DFT results

crystal; symmetry; case; functional; remark; binding energy of interstitial sulfur to the vacancy excluding ZPE (positive for attraction) [eV]; zero-point-corrected vacancy binding energy E_bind of interstitial S (ZPE from r2SCAN, positive when binding is favorable) [eV]
VSi2; P6222; S trapped at a vacancy of V, S next to 6 Si and 1 V; PBEsol on rescaled r2SCAN geometries; not checked against measurements; 3.82; 3.83